First-principles data

cubic KTaSb2O6 (space group Pa-3), gap: HSE06, wavelength: 193, period: 100, width: 30, height: 150; r²SCAN+U with the gap of HSE06, with independent particles; film's refractive index n at 193 nm: 2.09; film's extinction coefficient k at 193 nm: 1.19